| Compound | System | Functional | Remark | Surface reaction barrier starting from the adsorbed state [eV] | ΔETS (vs. separated reactants) [eV] |
|---|---|---|---|---|---|
| methylated a-SiO2 (SiOCH model) with 2.8 Si-CH3 and 1.4 OH per nm² | reaction BuSH → SBu* + H* (by S-H scission, opening one of the surface's Si-O bonds; BuSH = butanethiol), 1.45 nm² cell | r2SCAN+rVV10 | this method missed its lab check on barriers; one patch of a glass that a learned potential made; the slab may have a lower form | 1.46 | 0.71 |